Calculated properties

Formula; Symmetry; Functional; Bulk modulus K at the HSE06 level [GPa]; Shear modulus calculated with the HSE06 hybrid functional [GPa]; Young's modulus calculated with HSE06 [GPa]; measured
VTi₂O₄; Fdd2, orthorhombic; HSE; 180; 89; 229; -
Zr₅O₂N₅; C2/m, monoclinic; HSE; 246; 133; 339; -
CaBa₂SeO₆; Fm3̄m, cubic; HSE; 121; 73; 182; -
WMgSrBaO₆; F4̄3m, cubic; HSE; 138; 85; 210; -
GaSc₃O₆; R3̄, rhombohedral; HSE; 190; 88; 229; -
inverse spinel magnesium gallate; Imma, orthorhombic; HSE; 197; 102; 261; MgGa2O4 (spinel, Fd-3m): bulk modulus = 192 GPa (derived from measured elastic constants)
UCd₂O₅; C2/c, monoclinic; HSE; 100; 29; 79; -
Sr2YTaO6; P21/c; HSE; 149; 81; 206; -